Calculated properties

1. TiPt2Zn2Ga in Pmc2_1: r2SCAN Ti 3d electron count per atom (filled states) 2.9, DOS-weighted average of E − E_F over occupied Ti 3d states -2.24 eV, Pt 5d electron count per atom (filled states) 9.1, DOS-weighted average of E − E_F over occupied Pt 5d states -4.03 eV, Zn 3d electron count per atom (filled states) 10, DOS-weighted average of E − E_F over occupied Zn 3d states -7.52 eV
2. Yb4YO(BO3)3 in Cm: r2SCAN E_above_hull 51 meV atom⁻¹, atomization energy per atom 6.44 eV per atom, theoretical density 7.17 g/cm3, ΔE_f with SOC -3.133 eV per atom
3. Sr6CaZr(BO3)6 in R-3: r2SCAN energy separation between the two highest valence bands 0.00 eV
4. MgZn4Bi in F-43m: r2SCAN Zn–Zn nearest-neighbor distance 2.66 Å, minimum magnesium–zinc bond distance d_min 3.15 Å, minimum zinc–bismuth bond distance d_min 3.16 Å
5. PbYAgS3 in C2/m: r2SCAN conduction-band effective mass 0.33 m₀
6. HfNiCuIn in P-3m1: r2SCAN heat of formation -0.32 eV per atom
7. Pb2Cu(AsO4)2 in C2/m: r2SCAN net magnetization 0.00 Bohr magnetons per atom
8. K2TiSb2Se6 in C2/m: r²SCAN+rVV10 Sb 5p electron count per atom (filled states) 2.4, Se 4p electron count per atom (filled states) 4.7, occupied Se 4p band center relative to the valence band maximum -2.90 eV